Calculated properties

Q: What does r²SCAN give for Rb2Bi(IO3)5 [Aem2]?
A: The incompressibility is 29 GPa.

Q: What does HSE give for Ca$_{6}$ZrO$_{8}$ [No. 225]?
A: The calculated E$_{g}$ is 5.76 eV.

Task: estimate the r²SCAN result for SrMg$_{5}$Zn$_{3}$ [No. 63].
Answer: formation energy from the elements -0.08 eV/atom

Q: What does r2SCAN+rVV10 give for Er$_{2}$H$_{2}$IBr$_{3}$ [No. 156]?
A: The NN Er–H separation is 2.20 Å, the NN Er–Br separation is 2.89 Å, the NN H–Br separation is 2.89 Å and the NN H–I separation is 3.04 Å.